Simulation summary

tetragonal Sc4NiAg3 (space group #123), temperature: 1200; PET-MAD; spread in axial thermal expansivity (largest minus smallest) from 300 to 1200 K, by molecular dynamics with a foundation-model potential: 1.4 10⁻⁶/K